1. LiCo2Si (Fm-3m), on the lattice of LiRh2Si: hybrid DFT (HSE06) net magnetic moment 0.84 μB per atom
2. orthorhombic manganese dioxide (MnO2) (#58): hybrid DFT (HSE06) net magnetic moment 0.00 μB per atom
3. trigonal V3MoS5Se3 (#156), lattice parameters set to W3MoS5Se3 values: DFT (r2SCAN) net magnetic moment 0.24 μB per atom
4. Ba2LaRuO6 (P-1), at 4 GPa: AM05 (remark: not the ground state) net magnetic moment 0.30 μB per atom
5. PdFeOTe (P4/nmm), -1.5% uniaxial strain along [110]: hybrid DFT (HSE06) (remark: doubtful: it relaxed to a cell whose proportions differ from the given one's by over 8%) net magnetic moment 1.12 μB per atom
6. cubic Na2Rh (#225), at 2 GPa: DFT (r2SCAN) (remark: doubtful: the run may have ended in a false, metastable or unconverged electronic or spin state) net magnetic moment 0.22 μB per atom
7. TiMnRhSn (F-43m), on the lattice of TiMnCoSn: DFT (LDA) net magnetic moment 0.00 μB per atom
8. tetragonal MoRh2Al (#139): WC net magnetic moment 0.00 μB per atom